{"formula": "aqueous [Fe(NH3)(H2O)5]²⁺", "case": "octahedral, quintet", "xc": "B3LYP-D4/C-PCM with no outer waters", "d(Fe–NH3) [Å]": 2.146, "shortest Fe–Ow bond distance [Å]": 2.165, "largest Fe–Ow bond distance [Å]": 2.183}